Relaxed structures from a DFT study of an ordered monolayer of the thiol C6H5F9S (R-SH → RS* + H*, R = 1H,1H,2H,2H-perfluorohexyl, H* on a surface anion) on bare GaN(10-10)

They can include metastable forms, forms that only their symmetry keeps from distorting, and reference structures, such as a clean host or a free molecule. Many lattices were held, and may come from another functional. Learned potentials proposed many of the starting structures, and made any amorphous part.

A slab (6 C, 9 F, 16 Ga, 5 H, 16 N and 1 S atoms), relaxed in rev-vdW-DF2 with the first 16 atoms held:
53
Lattice="5.5842 3.0316 0 -2.4687 4.5474 0 0 0 36" pbc="T T F"
N 0.464 2.475 1
N 3.256 3.991 1
Ga 1.319 0.9 1.248
Ga 4.111 2.416 1.248
Ga -1.228 2.262 1.797
Ga 1.564 3.777 1.797
N -2.155 3.97 1.881
N 0.637 5.486 1.881
N -0.935 1.723 3.729
N 1.857 3.239 3.729
Ga -0.011 0.02 3.779
Ga 2.781 1.536 3.779
Ga 0.163 3.03 4.622
Ga 2.955 4.546 4.622
N -0.769 4.747 4.649
N 2.023 6.263 4.649
Ga 1.384 0.76 6.515
Ga 4.197 2.28 6.517
N 0.437 2.466 6.493
N 3.279 4.005 6.496
Ga 1.555 3.791 7.356
N 0.622 5.499 7.406
Ga -1.238 2.282 7.474
N -2.165 4.003 7.471
N 1.866 3.21 9.161
Ga 0.38 6.085 9.269
N 4.648 4.747 9.427
Ga 3.057 7.541 9.36
Ga 0.231 3.073 10.189
Ga 2.823 4.583 10.165
N -0.759 4.742 10.172
N 1.997 6.257 10.236
H -0.883 5.071 11.14
S 1.711 3.225 12.084
H 2.197 6.132 12.942
H 0.125 4.855 12.987
C 1.027 4.35 13.36
C 2.088 5.386 13.749
H 3.06 4.893 13.914
H 0.754 3.723 14.22
F 5.223 3.616 14.608
F 2.964 2.19 14.913
C 1.707 6.079 15.043
F -1.588 3.521 15.498
C 2.753 7.133 15.524
F 1.546 5.146 16.044
F 0.613 2.211 16.55
C 4.997 3.184 16.952
F 3.776 3.795 16.976
C 0.476 1.196 17.432
F -0.793 5.149 17.606
F 2.54 6.723 17.871
F 0.069 1.708 18.615

A slab (6 C, 9 F, 16 Ga, 5 H, 16 N and 1 S atoms), relaxed in rev-vdW-DF2 with the first 16 atoms held:
53
Lattice="0.3234 6.0632 0 -5.2608 3.0316 0 0 0 36" pbc="T T F"
N -4.797 5.507 1
N -2.005 7.022 1
Ga -3.942 3.932 1.248
Ga -1.15 5.448 1.248
Ga -1.228 2.262 1.797
Ga -3.697 6.809 1.797
N -2.155 3.97 1.881
N -4.624 8.518 1.881
N -0.935 1.723 3.729
N -3.404 6.27 3.729
Ga -0.011 0.02 3.779
Ga -2.48 4.567 3.779
N -3.561 3.231 4.649
N -0.769 4.747 4.649
Ga -5.098 6.062 4.622
Ga -2.306 7.578 4.622
Ga -3.87 3.8 6.512
Ga -1.072 5.305 6.518
N -4.814 5.507 6.495
N -1.992 7.028 6.494
N -2.168 3.971 7.424
Ga -3.711 6.839 7.373
N -4.636 8.565 7.449
Ga -1.234 2.267 7.459
N -3.397 6.239 9.169
Ga -2.416 4.556 9.279
Ga 0.272 6.047 9.34
N -0.937 1.725 9.42
N -3.544 3.214 10.182
N -0.794 4.766 10.221
Ga -5.082 6.205 10.16
Ga -2.382 7.518 10.205
H -3.678 3.55 11.146
S -3.456 6.37 12.093
H -4.397 8.528 12.7
H -1.014 3.992 13.062
C -4.19 7.593 13.241
C -0.229 4.014 13.839
H -3.441 7.782 14.026
H -0.084 2.997 14.237
F -0.906 6.198 14.523
F -3.023 4.497 14.714
C -0.698 4.903 14.976
C -2.018 4.415 15.653
F -1.87 3.095 15.987
F -4.986 8.007 15.953
F -2.62 6.515 16.602
F -4.83 4.785 16.686
C -2.468 5.196 16.929
C -3.81 4.714 17.572
F -1.508 5.085 17.892
F -3.703 3.444 18.016
F -4.099 5.518 18.619

A slab (6 C, 9 F, 16 Ga, 5 H, 16 N and 1 S atoms), relaxed in rev-vdW-DF2 with the first 16 atoms held:
53
Lattice="5.5842 3.0316 0 -2.4687 4.5474 0 0 0 36" pbc="T T F"
N 0.464 2.475 1
N 3.256 3.991 1
Ga 1.319 0.9 1.248
Ga 4.111 2.416 1.248
Ga -1.228 2.262 1.797
Ga 1.564 3.777 1.797
N -2.155 3.97 1.881
N 0.637 5.486 1.881
N -0.935 1.723 3.729
N 1.857 3.239 3.729
Ga -0.011 0.02 3.779
Ga 2.781 1.536 3.779
Ga 0.163 3.03 4.622
Ga 2.955 4.546 4.622
N -0.769 4.747 4.649
N 2.023 6.263 4.649
Ga 1.395 0.759 6.52
Ga 4.188 2.277 6.514
N 0.46 2.478 6.5
N 3.257 3.993 6.49
Ga 1.565 3.8 7.407
Ga 4.335 5.308 7.416
N 0.631 5.513 7.438
N 3.408 7.025 7.441
Ga 0.034 0.02 9.326
N 1.881 3.226 9.279
N 4.638 4.734 9.298
Ga 0.292 6.037 9.323
Ga 0.104 3.152 9.964
N -0.77 4.746 10.213
N 2.036 6.245 10.168
Ga 2.946 4.527 10.277
H 1.868 6.573 11.135
S 3.12 3.821 12.405
H 3.821 6.175 12.53
C 3.555 5.397 13.263
H 0.032 1.786 13.671
H 2.661 5.734 13.806
F -0.091 4.377 14.094
C -0.862 2.124 14.22
C -0.497 3.39 14.975
H 4.47 4.373 14.954
F 1.729 2.667 15.331
F -1.593 3.893 15.653
C 0.642 3.157 16.014
F 1.575 5.353 15.991
C 1.115 4.388 16.846
F 0.214 2.197 16.893
F 3.356 3.593 17.254
F 0.064 4.892 17.554
C 2.264 4.102 17.872
F 2.612 5.269 18.462
F 1.86 3.237 18.825

A slab (12 C, 18 F, 40 Ga, 10 H, 40 N and 2 S atoms), relaxed in rev-vdW-DF2 with the first 40 atoms held:
122
Lattice="-2.1454 10.6106 0 -8.053 1.5158 0 0 0 36" pbc="T T F"
N -2.328 0.959 1
N -7.589 3.991 1
N -4.797 5.507 1
N -2.005 7.022 1
N -7.266 10.054 1
Ga -6.734 2.416 1.248
Ga -3.942 3.932 1.248
Ga -1.15 5.448 1.248
Ga -6.411 8.479 1.248
Ga -3.619 9.995 1.248
Ga -1.228 2.262 1.797
Ga -6.489 5.293 1.797
Ga -3.697 6.809 1.797
Ga -8.957 9.841 1.797
Ga -6.165 11.357 1.797
N -4.948 2.455 1.881
N -2.155 3.97 1.881
N -7.416 7.002 1.881
N -4.624 8.518 1.881
N -9.885 11.549 1.881
N -0.935 1.723 3.729
N -6.196 4.754 3.729
N -3.404 6.27 3.729
N -8.665 9.302 3.729
N -5.873 10.818 3.729
Ga -0.011 0.02 3.779
Ga -5.272 3.052 3.779
Ga -2.48 4.567 3.779
Ga -7.74 7.599 3.779
Ga -4.948 9.115 3.779
Ga -2.63 1.514 4.622
N -6.354 1.715 4.649
N -3.561 3.231 4.649
Ga -7.89 4.546 4.622
Ga -5.098 6.062 4.622
N -8.822 6.263 4.649
Ga -2.306 7.578 4.622
N -6.03 7.778 4.649
N -3.238 9.294 4.649
Ga -7.567 10.609 4.622
N -2.328 0.954 6.486
Ga -6.661 2.278 6.52
Ga -3.864 3.794 6.512
N -7.593 3.999 6.5
Ga -1.072 5.301 6.522
N -4.799 5.507 6.492
N -2.011 7.019 6.502
Ga -6.338 8.345 6.513
Ga -3.537 9.849 6.525
N -7.264 10.063 6.496
Ga -4.016 0.776 7.411
Ga -1.25 2.264 7.414
N -4.953 2.488 7.432
N -2.174 3.988 7.44
Ga -6.492 5.319 7.41
Ga -3.722 6.822 7.415
N -7.422 7.034 7.445
N -4.65 8.535 7.437
Ga -8.973 9.872 7.387
N -9.897 11.581 7.441
N -0.957 1.695 9.286
Ga -5.291 3.014 9.31
Ga -2.429 4.55 9.326
N -6.18 4.752 9.295
N -3.408 6.238 9.296
Ga -7.756 7.546 9.334
Ga -4.906 9.121 9.318
N -8.644 9.273 9.3
N -5.852 10.817 9.278
Ga -8.044 1.519 9.389
Ga -7.973 4.651 9.953
Ga -2.384 7.703 9.959
Ga -7.626 10.752 9.953
N -6.346 1.735 10.219
N -3.552 3.204 10.172
N -8.821 6.259 10.22
N -6.022 7.77 10.181
N -3.239 9.292 10.179
Ga -2.622 1.491 10.314
Ga -5.092 6.053 10.264
H -3.746 3.571 11.122
H -6.149 8.071 11.158
F -7.22 9.882 12.306
S -2.213 0.801 12.406
H -5.308 1.762 12.398
S -4.704 5.496 12.421
H -7.144 5.724 12.549
H -6.631 4.005 12.587
F -1.609 6.97 12.834
C -6.398 5.021 12.955
H -3.244 2.881 13.222
F -9.623 11.008 13.301
C -4.845 1.452 13.353
C -3.354 1.806 13.437
C -7.297 10.593 13.545
C -9.181 8.807 14.077
C -8.735 10.314 14.071
H -5.381 1.997 14.152
F -8.117 7.99 14.337
F -0.781 3.455 14.416
F -6.413 9.983 14.389
H -2.996 1.649 14.464
C -6.446 5.055 14.486
F -7.718 3.064 14.685
H -6.387 6.093 14.846
H -5.593 4.505 14.917
F -2.668 5.688 14.926
C -7.715 4.409 15.004
F -3.283 7.802 14.991
C -2.239 6.954 15.124
F -8.798 10.8 15.353
F -1.752 7.039 16.381
C -7.893 4.527 16.545
F -1.54 1.309 16.559
F -2.174 3.42 16.809
F -7.756 5.846 16.895
C -1.205 2.51 17.122
F -6.876 3.82 17.138
C -1.228 2.313 18.672
F -0.457 1.269 19.04
F -2.5 2.063 19.058
F -0.794 3.427 19.303

A slab (12 C, 18 F, 40 Ga, 10 H, 40 N and 2 S atoms), relaxed in rev-vdW-DF2 with the first 40 atoms held:
122
Lattice="-13.6372 -1.5158 0 -0.3234 -6.0632 0 0 0 36" pbc="T T F"
N -5.444 -6.62 1
N -13.497 -5.104 1
N -2.652 -5.104 1
N -10.705 -3.588 1
N -7.912 -2.072 1
Ga -12.642 -6.679 1.248
Ga -9.85 -5.163 1.248
Ga -7.057 -3.647 1.248
Ga -4.265 -2.131 1.248
Ga -1.473 -0.616 1.248
Ga -4.343 -5.317 1.797
Ga -12.396 -3.802 1.797
Ga -1.551 -3.802 1.797
Ga -9.604 -2.286 1.797
Ga -6.812 -0.77 1.797
N -10.855 -6.64 1.881
N -8.063 -5.125 1.881
N -5.271 -3.609 1.881
N -13.324 -2.093 1.881
N -2.479 -2.093 1.881
N -4.051 -5.856 3.729
N -12.104 -4.341 3.729
N -1.259 -4.341 3.729
N -9.312 -2.825 3.729
N -6.519 -1.309 3.729
Ga -11.179 -6.043 3.779
Ga -0.334 -6.043 3.779
Ga -8.387 -4.527 3.779
Ga -5.595 -3.012 3.779
Ga -2.803 -1.496 3.779
N -12.261 -7.38 4.649
Ga -5.745 -6.065 4.622
N -9.469 -5.864 4.649
Ga -2.953 -4.549 4.622
N -6.677 -4.348 4.649
Ga -11.006 -3.033 4.622
Ga -0.161 -3.033 4.622
N -3.885 -2.832 4.649
Ga -8.214 -1.517 4.622
N -1.093 -1.316 4.649
Ga -12.568 -6.81 6.509
N -5.437 -6.629 6.481
Ga -9.772 -5.306 6.515
N -13.507 -5.098 6.484
N -2.654 -5.093 6.533
Ga -6.986 -3.778 6.508
N -10.688 -3.583 6.49
Ga -4.179 -2.286 6.524
N -7.93 -2.072 6.492
Ga -1.4 -0.751 6.529
Ga -7.151 -6.806 7.37
N -10.866 -6.639 7.42
Ga -4.367 -5.331 7.434
N -8.074 -5.08 7.441
Ga -12.404 -3.769 7.369
Ga -1.551 -3.755 7.437
N -5.287 -3.615 7.423
N -13.33 -2.048 7.438
Ga -9.61 -2.279 7.455
N -2.497 -2.054 7.458
N -12.079 -4.369 9.163
N -6.515 -1.341 9.168
Ga -11.111 -6.057 9.279
Ga -8.425 -4.564 9.326
Ga -5.545 -3.02 9.276
Ga -0.042 -0.016 9.321
N -4.087 -5.891 9.379
N -1.216 -4.327 9.372
N -9.309 -2.826 9.408
Ga -2.773 -1.528 9.41
Ga -3.028 -4.418 9.998
Ga -13.756 -4.395 10.143
Ga -5.835 -6.127 10.215
N -9.482 -5.853 10.206
N -6.663 -4.362 10.176
Ga -11.068 -3.091 10.212
N -3.911 -2.827 10.214
Ga -8.197 -1.386 10.156
N -11.915 -1.331 10.171
N -1.087 -1.292 10.221
H -12.397 -7.059 11.132
H -6.802 -4.03 11.141
S -12.045 -4.197 12.102
S -6.587 -1.109 12.149
H -8.368 -5.249 12.264
H -0.91 -1.204 12.372
C -7.778 -5.805 13.009
H -12.132 -1.946 12.982
F -3.232 -5.554 13.053
C -12.578 -2.903 13.294
F -0.7 -4.958 13.434
C -0.464 -1.268 13.386
H -7.016 -5.155 13.461
H -9.568 -6.883 13.573
H -0.891 -2.14 13.904
C -8.72 -6.377 14.067
C -1.171 -6.076 14.124
F -4.889 -3.706 14.071
F -9.633 -4.169 14.237
C -2.71 -5.881 14.289
H -12.14 -3.165 14.266
H -7.891 -1.051 14.71
F -2.951 -0.999 14.678
F -11.541 -5.958 14.905
C -9.268 -5.284 14.971
F -2.365 -3.671 15.15
C -4.626 -4.34 15.238
F -5.439 -5.419 15.343
C -3.134 -4.787 15.323
F -0.603 -6.025 15.385
C -10.508 -5.75 15.789
F -8.306 -4.86 15.869
F -4.896 -3.493 16.253
F -10.203 -6.952 16.369
F -13.356 -4.651 16.436
F -10.947 -3.489 16.476
F -2.933 -5.271 16.581
C -11.004 -4.785 16.914
C -12.473 -5.043 17.384
F -12.664 -6.354 17.652
F -10.188 -4.916 17.996
F -12.709 -4.328 18.505

A slab (12 C, 18 F, 40 Ga, 10 H, 40 N and 2 S atoms), relaxed in rev-vdW-DF2 with the first 40 atoms held:
122
Lattice="-13.6372 -1.5158 0 -0.3234 -6.0632 0 0 0 36" pbc="T T F"
N -5.444 -6.62 1
N -13.497 -5.104 1
N -2.652 -5.104 1
N -10.705 -3.588 1
N -7.912 -2.072 1
Ga -12.642 -6.679 1.248
Ga -9.85 -5.163 1.248
Ga -7.057 -3.647 1.248
Ga -4.265 -2.131 1.248
Ga -1.473 -0.616 1.248
Ga -4.343 -5.317 1.797
Ga -12.396 -3.802 1.797
Ga -1.551 -3.802 1.797
Ga -9.604 -2.286 1.797
Ga -6.812 -0.77 1.797
N -10.855 -6.64 1.881
N -8.063 -5.125 1.881
N -5.271 -3.609 1.881
N -13.324 -2.093 1.881
N -2.479 -2.093 1.881
N -4.051 -5.856 3.729
N -12.104 -4.341 3.729
N -1.259 -4.341 3.729
N -9.312 -2.825 3.729
N -6.519 -1.309 3.729
Ga -11.179 -6.043 3.779
Ga -0.334 -6.043 3.779
Ga -8.387 -4.527 3.779
Ga -5.595 -3.012 3.779
Ga -2.803 -1.496 3.779
N -12.261 -7.38 4.649
Ga -5.745 -6.065 4.622
N -9.469 -5.864 4.649
Ga -2.953 -4.549 4.622
N -6.677 -4.348 4.649
Ga -11.006 -3.033 4.622
Ga -0.161 -3.033 4.622
N -3.885 -2.832 4.649
Ga -8.214 -1.517 4.622
N -1.093 -1.316 4.649
Ga -12.561 -6.815 6.517
Ga -9.769 -5.301 6.521
N -13.492 -5.092 6.51
N -2.664 -5.112 6.512
Ga -6.993 -3.777 6.508
N -10.691 -3.576 6.506
Ga -4.188 -2.285 6.522
N -7.927 -2.067 6.475
Ga -1.397 -0.764 6.528
N -5.115 -0.569 6.473
Ga -7.154 -6.804 7.363
N -10.874 -6.615 7.44
Ga -4.378 -5.335 7.424
N -8.072 -5.082 7.441
Ga -12.375 -3.77 7.421
Ga -1.576 -3.77 7.382
N -5.29 -3.618 7.42
N -13.326 -2.065 7.442
Ga -9.598 -2.259 7.452
N -2.501 -2.06 7.455
N -6.503 -1.334 9.15
Ga -11.103 -6.064 9.326
Ga -8.429 -4.559 9.335
N -1.263 -4.374 9.293
N -12.059 -4.347 9.33
Ga -5.56 -3.019 9.274
N -9.275 -2.805 9.328
Ga -0.026 -0.03 9.321
N -4.101 -5.897 9.365
Ga -2.801 -1.526 9.414
Ga -0.232 -2.893 9.909
Ga -3.059 -4.423 9.969
Ga -5.848 -6.122 10.219
N -9.466 -5.863 10.223
N -6.668 -4.36 10.185
N -3.92 -2.833 10.207
Ga -8.177 -1.396 10.154
N -11.932 -1.329 10.166
N -1.09 -1.311 10.218
Ga -10.953 -3.04 10.297
H -12.41 -7.127 11.149
H -6.817 -4.029 11.15
S -6.52 -1.24 12.075
F -1.601 -4.226 12.393
H -13.236 -4.084 12.419
H -11.068 -5.493 12.484
S -10.391 -3.177 12.497
H -8.22 -5.4 12.684
F -3.551 -6.01 12.804
C -11.254 -4.64 13.156
F -13.035 -6.753 13.334
C -7.622 -6.129 13.255
C -12.747 -4.377 13.367
C -1.375 -4.013 13.747
H -9.045 -1.295 13.718
H -6.817 -5.6 13.785
F -4.312 -4.19 13.784
C -13.469 -5.58 13.944
C -3.632 -5.342 13.986
H -10.779 -4.864 14.124
H -12.9 -3.528 14.052
F -1.831 -2.768 14.05
C -8.555 -6.833 14.244
F -7.161 -2.91 14.494
C -2.209 -5.053 14.56
F -1.218 -0.18 14.607
H -9.012 -6.06 14.885
F -4.314 -6.11 14.858
C -7.557 -1.766 15.169
F -13.208 -5.715 15.291
F -6.424 -1.221 15.734
F -2.362 -4.584 15.829
F -9.661 -2.696 15.765
C -8.493 -2.236 16.327
F -7.852 -4.525 16.524
F -8.798 -1.151 17.107
C -7.936 -3.367 17.25
F -6.689 -3.035 17.689
F -10.079 -3.972 18.16
C -8.803 -3.689 18.512
F -8.277 -4.77 19.13
F -8.805 -2.656 19.38

A slab (6 C, 9 F, 24 Ga, 5 H, 24 N and 1 S atoms), relaxed in rev-vdW-DF2 with the first 24 atoms held:
69
Lattice="8.3763 4.5474 0 -2.4687 4.5474 0 0 0 36" pbc="T T F"
N 0.464 2.475 1
N 3.256 3.991 1
N 6.048 5.507 1
Ga 1.319 0.9 1.248
Ga 4.111 2.416 1.248
Ga 6.903 3.932 1.248
Ga -1.228 2.262 1.797
Ga 1.564 3.777 1.797
Ga 4.356 5.293 1.797
N -2.155 3.97 1.881
N 0.637 5.486 1.881
N 3.429 7.002 1.881
N -0.935 1.723 3.729
N 1.857 3.239 3.729
N 4.649 4.754 3.729
Ga -0.011 0.02 3.779
Ga 2.781 1.536 3.779
Ga 5.573 3.052 3.779
Ga 0.163 3.03 4.622
Ga 2.955 4.546 4.622
N -0.769 4.747 4.649
Ga 5.747 6.062 4.622
N 2.023 6.263 4.649
N 4.815 7.778 4.649
Ga 4.189 2.282 6.508
N 0.451 2.466 6.481
N 3.268 3.999 6.479
Ga -1.084 5.298 6.518
N 6.046 5.512 6.53
Ga 4.522 8.339 6.537
Ga -1.225 2.295 7.441
Ga 1.553 3.795 7.358
Ga 4.329 5.306 7.428
N 0.634 5.507 7.4
N 3.405 7.025 7.449
N -2.167 4.001 7.465
N 1.873 3.214 9.167
Ga 0.267 6.026 9.262
Ga 3.163 7.602 9.33
N -0.888 1.722 9.372
Ga -2.434 4.541 9.427
N 4.623 4.726 9.357
Ga 5.685 6.197 9.985
Ga 0.191 3.171 10.132
N 2.017 6.248 10.144
Ga 2.875 4.513 10.192
N -0.742 4.768 10.236
N 4.81 7.785 10.224
H 1.826 6.542 11.111
S 2.082 3.389 12.124
F 4.415 5.645 12.666
H 1.02 5.432 12.934
F 2.807 7.156 13.003
F 6.391 7.462 13.247
F 7.21 4.417 13.313
C 1.596 4.615 13.395
C 3.594 6.209 13.631
H 0.9 4.065 14.045
C 5.46 8.07 14.043
C 2.728 5.149 14.285
F 1.073 0.749 14.464
H 3.386 4.335 14.627
C 4.502 6.982 14.635
C -2.119 4.349 15.109
H 2.274 5.611 15.179
F 5.266 6.067 15.312
F 3.669 7.598 15.541
F -1.262 3.553 15.795
F 7.911 4.967 15.988

A slab (6 C, 9 F, 24 Ga, 5 H, 24 N and 1 S atoms), relaxed in rev-vdW-DF2 with the first 24 atoms held:
69
Lattice="8.3763 4.5474 0 -2.4687 4.5474 0 0 0 36" pbc="T T F"
N 0.464 2.475 1
N 3.256 3.991 1
N 6.048 5.507 1
Ga 1.319 0.9 1.248
Ga 4.111 2.416 1.248
Ga 6.903 3.932 1.248
Ga -1.228 2.262 1.797
Ga 1.564 3.777 1.797
Ga 4.356 5.293 1.797
N -2.155 3.97 1.881
N 0.637 5.486 1.881
N 3.429 7.002 1.881
N -0.935 1.723 3.729
N 1.857 3.239 3.729
N 4.649 4.754 3.729
Ga -0.011 0.02 3.779
Ga 2.781 1.536 3.779
Ga 5.573 3.052 3.779
Ga 0.163 3.03 4.622
Ga 2.955 4.546 4.622
N -0.769 4.747 4.649
Ga 5.747 6.062 4.622
N 2.023 6.263 4.649
N 4.815 7.778 4.649
Ga 4.187 2.279 6.509
N 0.467 2.48 6.507
N 3.255 3.992 6.486
Ga -1.077 5.301 6.526
N 6.043 5.504 6.495
Ga 4.516 8.337 6.524
Ga 1.57 3.809 7.413
Ga 4.334 5.307 7.405
N 0.633 5.519 7.433
Ga 7.129 6.83 7.395
N 3.407 7.021 7.433
N 6.205 8.543 7.45
Ga 2.758 1.501 9.31
N 1.891 3.243 9.3
N 4.641 4.729 9.267
N 7.444 6.233 9.315
Ga 3.156 7.599 9.312
Ga 5.912 9.071 9.406
Ga 0.1 3.157 9.936
Ga 5.653 6.172 10
N -0.755 4.751 10.198
N 2.026 6.251 10.168
N 4.799 7.775 10.223
Ga 2.975 4.559 10.282
H 1.849 6.582 11.132
H 0.605 4.72 12.295
S 3.666 4.078 12.38
F 0.558 0.729 13.093
H 1.016 3.199 13.144
F -1.436 3.111 13.233
C 1.006 4.297 13.234
H 2.458 5.906 13.444
C 2.416 4.81 13.511
F 4.294 7.482 13.809
C -1.451 4.292 13.933
F 6.428 5.095 14.063
C 0.022 4.645 14.332
H 2.75 4.516 14.518
F 2.525 1.448 14.63
C 6.888 3.978 14.662
C 5.909 8.688 15.106
F 0.336 3.973 15.496
F 6.126 3.735 15.755
F 6.227 7.581 15.838
F 0.081 0.7 15.901

A slab (6 C, 9 F, 24 Ga, 5 H, 24 N and 1 S atoms), relaxed in rev-vdW-DF2 with the first 24 atoms held:
69
Lattice="-8.053 1.5158 0 -0.3234 -6.0632 0 0 0 36" pbc="T T F"
N -2.652 -5.104 1
N -7.912 -2.072 1
N -5.12 -0.557 1
Ga -7.057 -3.647 1.248
Ga -4.265 -2.131 1.248
Ga -1.473 -0.616 1.248
Ga -1.551 -3.802 1.797
Ga -6.812 -0.77 1.797
Ga -4.02 0.746 1.797
N -5.271 -3.609 1.881
N -2.479 -2.093 1.881
N -7.74 0.939 1.881
N -1.259 -4.341 3.729
N -6.519 -1.309 3.729
N -3.727 0.207 3.729
Ga -0.334 -6.043 3.779
Ga -5.595 -3.012 3.779
Ga -2.803 -1.496 3.779
Ga -2.953 -4.549 4.622
N -6.677 -4.348 4.649
N -3.885 -2.832 4.649
Ga -8.214 -1.517 4.622
N -1.093 -1.316 4.649
Ga -5.422 -0.001 4.622
N -2.663 -5.099 6.483
Ga -6.97 -3.8 6.523
Ga -4.194 -2.268 6.527
N -7.903 -2.081 6.48
Ga -1.404 -0.748 6.508
N -5.122 -0.545 6.529
Ga -4.344 -5.271 7.433
Ga -1.563 -3.772 7.369
N -2.487 -2.051 7.438
Ga -6.835 -0.78 7.43
N -7.756 0.936 7.418
N -5.287 -3.569 7.457
N -1.244 -4.366 9.171
Ga -8.336 -4.535 9.271
Ga -2.841 -1.535 9.322
Ga -5.565 -3.044 9.409
N -6.548 -1.343 9.367
N -3.682 0.22 9.365
Ga -5.493 0.127 9.987
Ga -2.923 -4.392 10.137
N -6.698 -4.349 10.2
Ga -0.234 -3.089 10.219
N -3.885 -2.806 10.237
N -1.076 -1.328 10.161
H -1.24 -0.985 11.118
S -1.176 -4.14 12.138
H -3.722 -2.799 12.491
F -3.212 -0.339 12.685
H -1.231 -1.853 12.865
F -5.774 -1.276 13.124
C -1.675 -2.772 13.26
C -3.186 -2.589 13.437
F -5.313 -4.665 13.515
F -7.534 0.787 13.636
C -3.493 -1.153 13.783
H -3.57 -3.24 14.233
H -1.19 -2.969 14.227
C -4.977 -0.894 14.18
C -5.348 0.578 14.549
F -2.7 -0.687 14.819
C -6.862 0.857 14.803
F -7.326 -3.959 15.305
F -5.274 -1.692 15.252
F -4.986 -5.116 15.671
F -7.397 -0.024 15.679
